Simulation summary

* Fe4Co (Fmmm), -1.5% uniaxial strain along [100]: MEAM (force field) volume 11.6 Å³/atom
* PtAu (P-6m2): PW91 volume 16.7 Å³/atom
* O1-NiO$_{2}$: PBE+D3(BJ) volume 10.1 Å³/atom
* NiFe2 (Fm-3m): r2SCAN+rVV10 volume 13.5 Å³/atom
* Al2NP (R3m), -0.75% biaxial strain in the (0001) plane: CHGNet 0.3.0 (machine-learned potential) (remark: doubtful: it relaxed to a cell whose proportions differ from the given one's by over 8%) volume 15.0 Å³/atom
* cubic CdZrO$_{3}$: LAK volume 14.1 Å³/atom
* V$_{8}$CN (No. 123), pressurized to 6 GPa: LDA volume 11.5 Å³/atom
* MgVAsO$_{6}$ (No. 8), under uniaxial strain of +0.75% in the [001] direction: PBEsol volume 12.5 Å³/atom
* La$_{3}$Ni$_{4}$Si$_{4}$ (No. 71): PET-MAD-S 1.6 (machine-learned potential) volume 18.4 Å³/atom
* LaGa6 (P4/nbm): MACE-MPA-0 (machine-learned potential) volume 20.5 Å³/atom
* Ba$_{2}$ZrSnO$_{6}$ (No. 123), under uniaxial strain of +0.5% in the [100] direction: rigid-ion Morse (force field) volume 14.5 Å³/atom
* Hg2Cd2SeSTe2 (#25), -0.5% biaxial strain in the (001) plane: Stillinger-Weber (force field) volume 29.8 Å³/atom